First-principles data

Task: estimate the r²SCAN result for W3Si4 in I4/mmm, no. 139.
Answer: electronic density of states near the Fermi level (within about 0.4 eV) 0.199 states/eV per atom

Q: What does GGA-PBEsol give for a Sn_In center (next to 4 N) in In3AlN3P in P3m1, no. 156 (1 out of 12)?
A: The electronic density of states near the Fermi level (within about 0.4 eV) is 0.142 states/eV per atom.

Task: estimate the GGA-PBEsol result for Hf substituting for Sc (site 1 of 2) in CaSc4Se5 in C2/m (1 in 12).
Answer: electronic density of states near the Fermi level (within about 0.4 eV) 0.480 states/eV per atom

Q: What does HSE06 give for a Ta_Y center in Ca4Y3ScTe8 in R-3m, no. 166 (1 out of 6)?
A: The electronic density of states near the Fermi level (within about 0.4 eV) is 0.266 states/eV per atom.

Q: What does BEEF-vdW give for Mg substituting for In (site 3 of 5) in Ca3In12Sn in P4/mmm (1 in 24)?
A: The electronic density of states near the Fermi level (within about 0.4 eV) is 0.492 states/eV per atom.

Q: What does GGA-PBEsol give for a neutral V_Pt center (next to 11 Pt and 1 Sb) in Pt8Sb in I4/mmm, no. 139 (27-atom supercell)?
A: The electronic density of states near the Fermi level (within about 0.4 eV) is 0.980 states/eV per atom.

Task: estimate the LDA result for V6IrAu in Pm-3.
Answer: electronic density of states near the Fermi level (within about 0.4 eV) 1.116 states/eV per atom

Task: estimate the HSE12 result for a Mg_Cu center in copper(I) hexafluoroantimonate (CuSbF6) in P-31c, no. 163 (1 out of 6).
Answer: electronic density of states near the Fermi level (within about 0.4 eV) 0.057 states/eV per atom

Q: What does HSE06 give for a neutral V_Ti center (site 2 of 2) in HfZr2Ti3N6 in P2/m, no. 10 (24-atom supercell)?
A: The electronic density of states near the Fermi level (within about 0.4 eV) is 0.268 states/eV per atom.

Task: estimate the GGA-PBEsol result for a neutral V_Nb center (site 4 of 4) in Nb15In in Pm-3m, no. 221 (32-atom supercell).
Answer: electronic density of states near the Fermi level (within about 0.4 eV) 1.092 states/eV per atom

Q: What does HISS give for a Mg_Mn center in Mn2Fe2Co in I4/mmm, no. 139 (1 out of 10)?
A: The electronic density of states near the Fermi level (within about 0.4 eV) is 0.250 states/eV per atom, the spin polarization P close to the Fermi level is -12.42 %, the total spin magnetic moment of the cell is 71.13 μB and the max. atomic spin moment ms is 3.732 μB.

Q: What does r²SCAN give for a neutral H_i center in iridium monoboride (IrB) in P6_3/mmc, no. 194 (32-atom supercell)?
A: The electronic density of states near the Fermi level (within about 0.4 eV) is 0.173 states/eV per atom.

Task: estimate the AM05 result for Y3Ni6Al2 in Im-3m, no. 229.
Answer: electronic density of states near the Fermi level (within about 0.4 eV) 0.666 states/eV per atom

Q: What does GGA-PBEsol give for a Sn_As center in HfCo4As2 in P4_2/mnm, no. 136 (1 out of 8)?
A: The electronic density of states near the Fermi level (within about 0.4 eV) is 1.075 states/eV per atom, the spin polarization P close to the Fermi level is -18.88 %, the total spin magnetic moment of the cell is 9.659 μB and the max. atomic spin moment ms is 0.684 μB.

Q: What does GGA-PBEsol give for a neutral Hf-on-Pd antisite (next to 1 Ag, 5 Hf and 4 Pd) in Hf2Pd3Ag in P4mm (24-atom cell)?
A: The electronic density of states near the Fermi level (within about 0.4 eV) is 0.527 states/eV per atom.

Q: What does MS-PBEl give for a neutral Pd-on-Au antisite in Pd6AuZn in P4/mmm (32-atom cell)?
A: The electronic density of states near the Fermi level (within about 0.4 eV) is 0.980 states/eV per atom.